Calculated properties

monoclinic (P21/c) ZrO2 with La on 6.25% of the cation sites, Gd on 6.25% of the cation sites and compensating vacancies on 3.12% of the O sites, stress-free, one quasi-random Zr28La2Gd2O62 cell
functional: r²SCAN+rVV10
mean Bader charge on La atoms: 2.15 e
mean Bader charge on Zr atoms: 2.67 e
mean Bader charge on Gd atoms: 2.20 e
mean Bader charge on O atoms: -1.35 e

antipolar orthorhombic Pbca Hf₀.₅Zr₀.₅O₂ with a lanthanum cation fraction of 6.25% and a compensating oxygen-vacancy concentration of 1.56% of O sites, Hf₁₅Zr₁₅La₂O₆₃ SQS supercell, one configuration, matched to the polar phase's (001) plane at +2% biaxial strain, own lowest-energy orientation
functional: r²SCAN+rVV10
mean Bader charge on La atoms: 2.14 e
mean Bader charge on Hf atoms: 2.73 e
mean Bader charge on Zr atoms: 2.68 e
mean Bader charge on O atoms: -1.36 e

polar orthorhombic (Pca21) HfO2 with La on 12.5% of the cation sites and Ta on 12.5% of the cation sites, stress-free, one quasi-random Hf24La4Ta4O64 cell
functional: r²SCAN+rVV10
remark: the polar phase is strongly distorted
mean Bader charge on La atoms: 2.15 e
mean Bader charge on Hf atoms: 2.73 e
mean Bader charge on Ta atoms: 3.01 e
mean Bader charge on O atoms: -1.35 e

antipolar orthorhombic (Pbca) Hf0.5Zr0.5O2 with La on 12.5% of the cation sites and Ta on 12.5% of the cation sites, stress-free, one quasi-random Hf12Zr12La4Ta4O64 cell
functional: r²SCAN+rVV10
mean Bader charge on La atoms: 2.14 e
mean Bader charge on Hf atoms: 2.73 e
mean Bader charge on Zr atoms: 2.69 e
mean Bader charge on Ta atoms: 3.02 e
mean Bader charge on O atoms: -1.34 e

t-phase (P42/nmc) HfO₂ with La and Si dopants on 6.25% and 3.12% of the cation sites and compensating vacancies on 1.56% of the O sublattice, cell and ions relaxed to zero stress, single Hf₂₉La₂SiO₆₃ SQS cell
functional: r²SCAN+rVV10
remark: the tetragonal cell is distorted, and is tetragonal only on average
mean Bader charge on La atoms: 2.15 e
mean Bader charge on Hf atoms: 2.73 e
mean Bader charge on Si atoms: 3.30 e
mean Bader charge on O atoms: -1.38 e

monoclinic (P21/c) ZrO₂ where La and Ga occupy 3.12% and 3.12% of the cation sites and compensating vacancies occupy 1.56% of the O sites, cell and ions relaxed to zero stress, single Zr₃₀LaGaO₆₃ SQS cell
functional: r²SCAN+rVV10
mean Bader charge on La atoms: 2.13 e
mean Bader charge on Zr atoms: 2.68 e
mean Bader charge on Ga atoms: 2.02 e
mean Bader charge on O atoms: -1.34 e

La-doped polar orthorhombic Hf₀.₅Zr₀.₅O₂ (Pca2₁) with La on 12.5% of cation sites and charge-compensating vacancies on 3.12% of O sites, (111) growth plane, +2% biaxial strain, disorder represented by a single quasi-random Hf₁₄Zr₁₄La₄O₆₂ supercell
functional: r²SCAN+rVV10
remark: the polar phase is strongly distorted
mean Bader charge on La atoms: 2.16 e
mean Bader charge on Hf atoms: 2.73 e
mean Bader charge on Zr atoms: 2.67 e
mean Bader charge on O atoms: -1.36 e

(La, Ta) co-doped monoclinic HfO₂ (P21/c) with 6.25% La and 6.25% Ta on the cation sites, cell and ions relaxed to zero stress, single Hf₂₈La₂Ta₂O₆₄ SQS cell
functional: r²SCAN+rVV10
mean Bader charge on La atoms: 2.14 e
mean Bader charge on Hf atoms: 2.72 e
mean Bader charge on Ta atoms: 3.03 e
mean Bader charge on O atoms: -1.35 e

orthorhombic Pca2_1 ZrO₂ with La and Ti on 6.25% and 3.12% of the cation sites and compensating V_O on 1.56% of the O sites, cell and ions relaxed to zero stress, single Zr₂₉La₂TiO₆₃ SQS cell
functional: r²SCAN+rVV10
mean Bader charge on La atoms: 2.14 e
mean Bader charge on Zr atoms: 2.68 e
mean Bader charge on Ti atoms: 2.34 e
mean Bader charge on O atoms: -1.34 e

polar orthorhombic ZrO₂ (No. 29) with La on 6.25% of cation sites, filling adjacent cation planes perpendicular to the b axis one after another, and compensating vacancies on 1.56% of O sites, Zr₃₀La₂O₆₃ supercell, zero stress
functional: r²SCAN+rVV10
mean Bader charge on La atoms: 2.14 e
mean Bader charge on Zr atoms: 2.68 e
mean Bader charge on O atoms: -1.35 e

(La, Mo) co-doped monoclinic HfO₂ (P21/c) with 6.25% La and 3.12% Mo on the cation sites, cell and ions relaxed to zero stress, single Hf₂₉La₂MoO₆₄ SQS cell
functional: r²SCAN+rVV10
mean Bader charge on La atoms: 2.14 e
mean Bader charge on Hf atoms: 2.72 e
mean Bader charge on Mo atoms: 2.84 e
mean Bader charge on O atoms: -1.34 e

tetragonal (P42/nmc) ZrO2 with La on 6.25% of the cation sites and Ta on 6.25% of the cation sites, stress-free, one quasi-random Zr28La2Ta2O64 cell
functional: r²SCAN+rVV10
mean Bader charge on La atoms: 2.16 e
mean Bader charge on Zr atoms: 2.69 e
mean Bader charge on Ta atoms: 3.00 e
mean Bader charge on O atoms: -1.34 e

La/F co-doped Hf₀.₅Zr₀.₅O₂ (antipolar o-phase, Pbca, 6.25% La on cation sites, 3.12% F on anion sites), cell and ions relaxed to zero stress, single Hf₁₅Zr₁₅La₂O₆₂F₂ SQS cell
functional: r²SCAN+rVV10
mean Bader charge on La atoms: 2.16 e
mean Bader charge on Hf atoms: 2.73 e
mean Bader charge on Zr atoms: 2.69 e
mean Bader charge on O atoms: -1.35 e
mean Bader charge on F atoms: -0.81 e

polar orthorhombic (Pca21) HfO2 with La on 6.25% of the cation sites and Nb on 6.25% of the cation sites, stress-free, one quasi-random Hf28La2Nb2O64 cell
functional: r²SCAN+rVV10
mean Bader charge on La atoms: 2.15 e
mean Bader charge on Hf atoms: 2.73 e
mean Bader charge on Nb atoms: 2.87 e
mean Bader charge on O atoms: -1.35 e

P42/nmc-phase ZrO₂ whose cation sites are 6.25% La and whose anion sites are 3.12% H, cell and ions relaxed to zero stress, single Zr₃₀La₂O₆₂H₂ SQS cell
functional: r²SCAN+rVV10
mean Bader charge on La atoms: 2.14 e
mean Bader charge on Zr atoms: 2.69 e
mean Bader charge on O atoms: -1.35 e
mean Bader charge on H atoms: -0.61 e

tetragonal (P42/nmc) Hf0.5Zr0.5O2 with La on 12.5% of the cation sites, Ti on 6.25% of the cation sites and compensating vacancies on 3.12% of the O sites, stress-free, one quasi-random Hf13Zr13La4Ti2O62 cell
functional: r²SCAN+rVV10
remark: the tetragonal cell is distorted, and is tetragonal only on average
mean Bader charge on La atoms: 2.15 e
mean Bader charge on Hf atoms: 2.72 e
mean Bader charge on Zr atoms: 2.69 e
mean Bader charge on Ti atoms: 2.32 e
mean Bader charge on O atoms: -1.35 e

antipolar orthorhombic Pbca HfO₂ with a lanthanum cation fraction of 12.5% and a compensating oxygen-vacancy concentration of 3.12% of O sites, cell and ions relaxed to zero stress, single Hf₂₈La₄O₆₂ SQS cell
functional: r²SCAN+rVV10
mean Bader charge on La atoms: 2.15 e
mean Bader charge on Hf atoms: 2.72 e
mean Bader charge on O atoms: -1.36 e

La-doped polar orthorhombic Hf₀.₅Zr₀.₅O₂ (Pca2₁) with La on 18.8% of cation sites and charge-compensating vacancies on 4.69% of O sites, cell and ions relaxed to zero stress, single Hf₁₃Zr₁₃La₆O₆₁ SQS cell
functional: r²SCAN+rVV10
remark: the polar phase is strongly distorted
mean Bader charge on La atoms: 2.15 e
mean Bader charge on Hf atoms: 2.72 e
mean Bader charge on Zr atoms: 2.66 e
mean Bader charge on O atoms: -1.36 e

La-doped polar orthorhombic HfO₂ (Pca2₁) with La on 6.25% of cation sites and charge-compensating vacancies on 1.56% of O sites, (111) growth plane, +2% biaxial strain, disorder represented by a single quasi-random Hf₃₀La₂O₆₃ supercell
functional: r²SCAN+rVV10
mean Bader charge on La atoms: 2.14 e
mean Bader charge on Hf atoms: 2.73 e
mean Bader charge on O atoms: -1.37 e

(La, Nb) co-doped monoclinic HfO₂ (P21/c) with 3.12% La and 3.12% Nb on the cation sites, cell and ions relaxed to zero stress, single Hf₃₀LaNbO₆₄ SQS cell
functional: r²SCAN+rVV10
mean Bader charge on La atoms: 2.14 e
mean Bader charge on Hf atoms: 2.72 e
mean Bader charge on Nb atoms: 2.88 e
mean Bader charge on O atoms: -1.35 e

monoclinic (P21/c) HfO₂ where La and Ge occupy 12.5% and 6.25% of the cation sites and compensating vacancies occupy 3.12% of the O sites, cell and ions relaxed to zero stress, single Hf₂₆La₄Ge₂O₆₂ SQS cell
functional: r²SCAN+rVV10
remark: the monoclinic phase is strongly distorted
mean Bader charge on La atoms: 2.15 e
mean Bader charge on Hf atoms: 2.71 e
mean Bader charge on Ge atoms: 2.49 e
mean Bader charge on O atoms: -1.36 e

P42/nmc tetragonal HfO₂ containing 6.25% lanthanum and 6.25% tantalum on the metal sites, Hf₂₈La₂Ta₂O₆₄ SQS supercell, one configuration, matched to the polar phase's (001) plane at -2% biaxial strain, own lowest-energy orientation
functional: r²SCAN+rVV10
remark: the tetragonal cell is distorted, and is tetragonal only on average
mean Bader charge on La atoms: 2.16 e
mean Bader charge on Hf atoms: 2.73 e
mean Bader charge on Ta atoms: 3.00 e
mean Bader charge on O atoms: -1.35 e

tetragonal (P42/nmc) HfO2 with La on 12.5% of the cation sites and W on 6.25% of the cation sites, stress-free, one quasi-random Hf26La4W2O64 cell
functional: r²SCAN+rVV10
remark: the tetragonal cell is distorted, and is tetragonal only on average
mean Bader charge on La atoms: 2.16 e
mean Bader charge on Hf atoms: 2.73 e
mean Bader charge on W atoms: 3.13 e
mean Bader charge on O atoms: -1.34 e

antipolar Pbca phase of ZrO₂ with 3.12% of the cations replaced by La, another 3.12% by Gd and 1.56% of the O atoms removed for charge compensation, cell and ions relaxed to zero stress, single Zr₃₀LaGdO₆₃ SQS cell
functional: r²SCAN+rVV10
mean Bader charge on La atoms: 2.12 e
mean Bader charge on Zr atoms: 2.68 e
mean Bader charge on Gd atoms: 2.21 e
mean Bader charge on O atoms: -1.35 e

t-phase (P42/nmc) HfO₂ with La and Gd dopants on 3.12% and 3.12% of the cation sites and compensating vacancies on 1.56% of the O sublattice, cell and ions relaxed to zero stress, single Hf₃₀LaGdO₆₃ SQS cell
functional: r²SCAN+rVV10
remark: the tetragonal cell is distorted, and is tetragonal only on average
mean Bader charge on La atoms: 2.15 e
mean Bader charge on Hf atoms: 2.73 e
mean Bader charge on Gd atoms: 2.22 e
mean Bader charge on O atoms: -1.37 e

(La, Ta) co-doped monoclinic ZrO₂ (P21/c) with 3.12% La and 3.12% Ta on the cation sites, cell and ions relaxed to zero stress, single Zr₃₀LaTaO₆₄ SQS cell
functional: r²SCAN+rVV10
mean Bader charge on La atoms: 2.14 e
mean Bader charge on Zr atoms: 2.68 e
mean Bader charge on Ta atoms: 3.03 e
mean Bader charge on O atoms: -1.34 e

tetragonal (P42/nmc) HfO2 with La on 12.5% of the cation sites, Ti on 6.25% of the cation sites and compensating vacancies on 3.12% of the O sites, stress-free, one quasi-random Hf26La4Ti2O62 cell
functional: r²SCAN+rVV10
remark: the tetragonal cell is distorted, and is tetragonal only on average
mean Bader charge on La atoms: 2.15 e
mean Bader charge on Hf atoms: 2.72 e
mean Bader charge on Ti atoms: 2.33 e
mean Bader charge on O atoms: -1.36 e

polar orthorhombic (Pca21) ZrO2 with La on 12.5% of the cation sites, Ge on 6.25% of the cation sites and compensating vacancies on 3.12% of the O sites, stress-free, one quasi-random Zr26La4Ge2O62 cell
functional: r²SCAN+rVV10
remark: the polar phase is strongly distorted; a more distorted form of the stress-free polar phase is lower
mean Bader charge on La atoms: 2.16 e
mean Bader charge on Zr atoms: 2.68 e
mean Bader charge on Ge atoms: 2.46 e
mean Bader charge on O atoms: -1.34 e

(La, F)-codoped Pbcn HfO₂ with 3.12% of the cations replaced by La and 1.56% of the anions by F, cell and ions relaxed to zero stress, single Hf₃₁LaO₆₃F SQS cell
functional: r²SCAN+rVV10
mean Bader charge on La atoms: 2.19 e
mean Bader charge on Hf atoms: 2.74 e
mean Bader charge on O atoms: -1.37 e
mean Bader charge on F atoms: -0.81 e

t-phase (P42/nmc) ZrO₂ with La and Y dopants on 3.12% and 3.12% of the cation sites and compensating vacancies on 1.56% of the O sublattice, cell and ions relaxed to zero stress, single Zr₃₀LaYO₆₃ SQS cell
functional: r²SCAN+rVV10
mean Bader charge on La atoms: 2.14 e
mean Bader charge on Zr atoms: 2.69 e
mean Bader charge on Y atoms: 2.27 e
mean Bader charge on O atoms: -1.35 e

polar orthorhombic (Pca21) Hf0.5Zr0.5O2 with La on 3.12% of the cation sites, Y on 3.12% of the cation sites and compensating vacancies on 1.56% of the O sites, stress-free, one quasi-random Hf15Zr15LaYO63 cell
functional: r²SCAN+rVV10
mean Bader charge on La atoms: 2.12 e
mean Bader charge on Hf atoms: 2.73 e
mean Bader charge on Zr atoms: 2.69 e
mean Bader charge on Y atoms: 2.25 e
mean Bader charge on O atoms: -1.36 e

t-phase (P42/nmc) ZrO₂ with La and Ce dopants on 12.5% and 6.25% of the cation sites and compensating vacancies on 3.12% of the O sublattice, cell and ions relaxed to zero stress, single Zr₂₆La₄Ce₂O₆₂ SQS cell
functional: r²SCAN+rVV10
remark: the tetragonal cell is distorted, and is tetragonal only on average
mean Bader charge on La atoms: 2.16 e
mean Bader charge on Zr atoms: 2.68 e
mean Bader charge on Ce atoms: 2.41 e
mean Bader charge on O atoms: -1.34 e